Calculated properties

InNbO4 (space group P2/c), +1.5% uniaxial strain along [010]; MN15-L; onset of the high-absorption region (α ≥ 10/μm): 4.458 eV; power reflection coefficient at 589 nm: 14.79 %; refractive index n (λ = 589 nm): 2.250; 589 nm extinction coefficient: 0.000; refractive index n (λ = 193 nm): 2.044; 193 nm extinction coefficient: 1.346
BaZn$_2$As$_2$ (space group No. 164); DFT-PBEsol; onset of the high-absorption region (α ≥ 10/μm): 1.309 eV; power reflection coefficient at 589 nm: 41.16 %; refractive index n (λ = 589 nm): 3.812; 589 nm extinction coefficient: 1.661; refractive index n (λ = 193 nm): 0.970; 193 nm extinction coefficient: 2.207
Pd2PtCd2O8 (space group C2/m); DFT-r2SCAN; onset of the high-absorption region (α ≥ 10/μm): 1.907 eV; power reflection coefficient at 589 nm: 30.32 %; refractive index n (λ = 589 nm): 3.257; 589 nm extinction coefficient: 0.758; refractive index n (λ = 193 nm): 1.229; 193 nm extinction coefficient: 1.859
GaAl2B2As5 (space group R3m); GW (G₀W₀@r²SCAN); onset of the high-absorption region (α ≥ 10/μm): 3.007 eV; power reflection coefficient at 589 nm: 28.75 %; refractive index n (λ = 589 nm): 3.309; 589 nm extinction coefficient: 0.084; refractive index n (λ = 193 nm): 2.045; 193 nm extinction coefficient: 3.240
Ru$_2$As$_3$Bi (space group No. 6); MVS; onset of the high-absorption region (α ≥ 10/μm): 1.095 eV; power reflection coefficient at 589 nm: 46.50 %; refractive index n (λ = 589 nm): 4.847; 589 nm extinction coefficient: 1.432; refractive index n (λ = 193 nm): 1.291; 193 nm extinction coefficient: 2.640
GaAlSe2 (space group P-6m2), -2% biaxial strain in the (0001) plane; r²SCAN+D3(BJ); onset of the high-absorption region (α ≥ 10/μm): 3.142 eV; power reflection coefficient at 589 nm: 23.68 %; refractive index n (λ = 589 nm): 2.896; 589 nm extinction coefficient: 0.000; refractive index n (λ = 193 nm): 1.972; 193 nm extinction coefficient: 2.290
BeCu$_2$GeS$_4$ (space group No. 5); DFT-PBEsol (remark: doubtful: it relaxed to a cell whose proportions differ from the given one's by over 8%); onset of the high-absorption region (α ≥ 10/μm): 1.717 eV; power reflection coefficient at 589 nm: 31.48 %; refractive index n (λ = 589 nm): 3.006; 589 nm extinction coefficient: 1.224; refractive index n (λ = 193 nm): 2.508; 193 nm extinction coefficient: 1.679
RbKCdO$_2$ (space group No. 107), (001)-plane biaxial strain: +3%; DFT-PBEsol; onset of the high-absorption region (α ≥ 10/μm): 2.965 eV; power reflection coefficient at 589 nm: 13.12 %; refractive index n (λ = 589 nm): 2.136; 589 nm extinction coefficient: 0.008; refractive index n (λ = 193 nm): 1.475; 193 nm extinction coefficient: 0.697
BiF3 (space group P63/mmc), at 7.5 GPa; r²SCANh; onset of the high-absorption region (α ≥ 10/μm): 6.906 eV; power reflection coefficient at 589 nm: 9.197 %; refractive index n (λ = 589 nm): 1.871; 589 nm extinction coefficient: 0.000; refractive index n (λ = 193 nm): 2.457; 193 nm extinction coefficient: 0.000 [experiment: BiF3 (cubic, Fm-3m) at ambient pressure: refractive index 1.74 (at 589 nm)]
β-Mg2P2O7 (space group C2/m); mBJ; onset of the high-absorption region (α ≥ 10/μm): 10.06 eV; power reflection coefficient at 589 nm: 4.103 %; refractive index n (λ = 589 nm): 1.508; 589 nm extinction coefficient: 0.000; refractive index n (λ = 193 nm): 1.592; 193 nm extinction coefficient: 0.000 [experiment: Mg2P2O7 (P21/c): refractive index 1.602]
CaTiP2O8 (space group C2/m), +2.4% biaxial strain in the (100) plane; CAM-B3LYP; onset of the high-absorption region (α ≥ 10/μm): 7.698 eV; power reflection coefficient at 589 nm: 5.899 %; refractive index n (λ = 589 nm): 1.642; 589 nm extinction coefficient: 0.000; refractive index n (λ = 193 nm): 1.839; 193 nm extinction coefficient: 0.000
Zr$_2$HfS$_2$Se$_4$ (space group No. 156), (0001)-plane biaxial strain: -1.5%; DFT-HSE06; onset of the high-absorption region (α ≥ 10/μm): 1.974 eV; power reflection coefficient at 589 nm: 40.31 %; refractive index n (λ = 589 nm): 4.309; 589 nm extinction coefficient: 0.829; refractive index n (λ = 193 nm): 2.500; 193 nm extinction coefficient: 1.882